Calculated properties

| crystal | symmetry | method | c44 [GPa] | Hill-averaged Poisson ratio | aggregate compressional wave velocity V_P [km/s] | polycrystalline transverse sound velocity [km/s] | Debye temperature from elastic constants [K] |
|---|---|---|---|---|---|---|---|
| ordered CdS₀.₂₅Se₀.₅Te₀.₂₅ | P3m1, trigonal | PET-MAD-S 1.6 (machine-learned potential) | 13.31 | 0.352 | 3.527 | 1.685 | 182.8 |